Simulation summary

Al₂Tc₃MoB₄ in Amm2, #38; HSE06; net moment: 0.0 μB/atom
C11b Ni₂Ta, wavelength: 633, thickness: 10; PBE; redness a*: -1; yellowness b*: -6; chroma C*: 6; share of sunlight that a flat surface absorbs: 46 %; share of daylight that a film 10 nm thick passes: 12 %; width of the hyperbolic range of photon energy: 0.00 eV
TlPd₅CsTe₂ in P4/mmm, #123; phonons alone in PBEsol, at 300 K, with spin-orbit coupling; phonon-limited resistivity at 300 K, with spin-orbit coupling: 44.26 μΩ cm; mean free path of electrons at 300 K, with spin-orbit coupling: 6.1 nm
Re₂Bi₄O₁₃ in P-1, #2; r2SCAN, of the electrons alone, at long wavelengths; birefringence: 0.086; refractive index: 2.127